Simulation summary

- cubic diamond (C), Mn_i center, net charge +1 e: HSE06 (remark: from a small supercell, whose images affect the defect strongly) smallest eigenvalue of the on-site force-constant matrix of Mn 60.0 eV/Å², middle eigenvalue of the on-site force-constant matrix of Mn 65.2 eV/Å², on-site spring constant k_max of manganese in the direction of greatest stiffness 65.2 eV/Å²